Simulation summary

[transition-state theory on r2SCAN+rVV10] clean Si(001)-2×1, reaction GeH3CH3(g) → GeH2CH3* + H* (dissociative adsorption) at the two atoms of one dimer (bare Si and bare Si), 2.36 nm² cell (remark: this method missed its lab check on barriers): log10 of the rate of crossing the barrier in s⁻¹ (from the gas at 1 Torr, per free site, 400 °C) = 3.7, log10 of the rate of crossing the barrier in s⁻¹ (from the gas at 1 Torr, per free site, 600 °C) = 3.3, log10 of the rate of crossing the barrier in s⁻¹ (from the gas at 1 Torr, per free site, 800 °C) = 3.1, log10 of the rate of crossing the barrier in s⁻¹ (from the gas at 1 Torr, per free site, 1000 °C) = 3.0, log10 of the rate constant of crossing the barrier in s⁻¹ (from the adsorbed state, 400 °C) = 10.0, log10 of the rate constant of crossing the barrier in s⁻¹ (from the adsorbed state, 600 °C) = 10.5